Computed values

SrTi2HfO6 (P4/mmm, tetragonal) by SevenNet-l3i5 (machine-learned potential) (remark: without LO-TO splitting) -> highest-frequency Γ mode without LO–TO splitting 881 cm⁻¹